Simulation summary

According to r²SCAN, one F atom replacing one O atom in a-InGaZnO4 (at an O site originally bonded to Ga at 1.92 Å, Zn at 2.00 Å, Ga at 2.11 Å, In at 2.25 Å) (remark: a learned potential made the glass; not checked against measurements; one site in one model; in a larger cell the conduction band may take its electrons) has a (-1/+1) CTL below the CBM of -0.92 eV.